DFT results

Calculations on a vacancy of O next to a vacancy of Zr in HfZrO4 (space group Pc) (on the O site with 1 Hf + 2 Zr neighbours at a mean 2.11 Å, net spin 0 μB at charge 0 and 1 μB at charge -1) with r²SCAN (remark: one charge is never the lowest (negative U); the host also self-traps holes; such energies were too low in their lab check) yield a vertical photoionization energy (hole release from charge 0) of 4.25 eV. With DD-r2SCAN, we obtain for Si on Hf's site next to W on Hf's site in monoclinic HfO2 (space group P21/c) (net spin 1 μB at charge -1 and 2 μB at charge -2, in a metastable form at charge -1) (remark: may be a broken-symmetry spin state; a lower electronic state was found; such values missed their lab check) a vertical photoionization energy (electron release from charge -2) of 2.75 eV.